Calculated properties

DFT-PBEsol gives Mg3Hf3Ir3In2Ga (space group Imm2) an aggregate shear-wave velocity VS of 2.098 km/s and a Debye temperature ΘD from the average sound velocity of 273.0 K.
optB88-vdW predicts that Ga3Cs3Sb2AsH3 (space group R3, rhombohedral) has an aggregate shear-wave velocity VS of 1.601 km/s and a Debye temperature ΘD from the average sound velocity of 176.2 K.
PET-MAD-S 1.6 (machine-learned potential) gives CdLi2SiSeS2Te (space group P1, triclinic) an aggregate shear-wave velocity VS of 2.168 km/s and a Debye temperature ΘD from the average sound velocity of 251.8 K.
PET-OMat-S (machine-learned potential) gives Au6Pd2Sc3Hf (space group I4mm, tetragonal) an aggregate shear-wave velocity VS of 1.917 km/s and a Debye temperature ΘD from the average sound velocity of 243.1 K.
DFT-PBEsol gives CrIn2N3 (space group C2/m, monoclinic) an aggregate shear-wave velocity VS of 3.736 km/s and a Debye temperature ΘD from the average sound velocity of 549.6 K.
DFT-PBEsol predicts that AlAgSiTe3Se (space group P1, triclinic) has an aggregate shear-wave velocity VS of 1.903 km/s and a Debye temperature ΘD from the average sound velocity of 207.1 K.
DFT-PBEsol predicts that CuLa2AsS5 (space group Ima2, orthorhombic) has an aggregate shear-wave velocity VS of 2.642 km/s and a Debye temperature ΘD from the average sound velocity of 322.4 K.
PET-MAD-S 1.6 (machine-learned potential) predicts that Pt5PdNb2 (space group C222, orthorhombic) has an aggregate shear-wave velocity VS of 2.406 km/s and a Debye temperature ΘD from the average sound velocity of 320.1 K.
DFT-PBEsol predicts that ordered SrBr0.25Cl1.75 (space group Pm, monoclinic) has an aggregate shear-wave velocity VS of 1.831 km/s and a Debye temperature ΘD from the average sound velocity of 195.8 K.
DFT-PBEsol predicts that Ba4TeO3 (space group Pm-3m, cubic) has an aggregate shear-wave velocity VS of 2.304 km/s and a Debye temperature ΘD from the average sound velocity of 251.6 K.
DFT-r2SCAN predicts that FeAgO4 (space group I-4) has an aggregate shear-wave velocity VS of 1.945 km/s and a Debye temperature ΘD from the average sound velocity of 266.1 K.
MACE-MPA-0 (machine-learned potential) gives Cu4CdMgO6 (space group Pmm2, orthorhombic) an aggregate shear-wave velocity VS of 2.375 km/s and a Debye temperature ΘD from the average sound velocity of 351.8 K.